Calculated properties

| Formula | Functional | N-C distance in the transition state (breaking bond) [Å] | Magnitude of the transition state's imaginary frequency (rigid slab) [cm-1] | Net Bader charge on the adsorbate in the transition state [e] | Zero-point correction to the forward barrier [eV] |
|---|---|---|---|---|---|
| splitting of surface-bound CH$_{2}$NC into surface-bound CH$_{2}$ and CN on the nitrogen-terminated (10$\bar{1}$1) face of the epsilon phase of TaN | rev-vdW-DF2 | 2.11 | 277 | -1.76 | -0.09 |
| CH$_{3}$C(O)NC(ads) → CH$_{3}$CO(ads) + CN(ads) on Ir(111) | rev-vdW-DF2 | 1.83 | 363 | -0.80 | -0.07 |
| splitting of CH$_{3}$C(CH)NC(CH$_{3}$)N* into CH$_{3}$C(CH)N* + CH$_{3}$CN* on the mixed aluminum/nickel-terminated NiAl(110) surface | rev-vdW-DF2 | 2.05 | 371 | -2.49 | -0.11 |